tetragonal Ni3PdSi2 (P4mm) | r²SCAN | e-ph resistivity at 300 K (I ∥ ab) 12.22 uOhm cm | c-axis resistivity due to electron-phonon scattering at 300 K 14.33 uOhm cm | electron-phonon coupling strength λ 0.143 | electron MFP at 300 K 21.80 nm
orthorhombic ZrSc3 (Pmm2) | PBEsol | average volume per atom 23.1 A^3/atom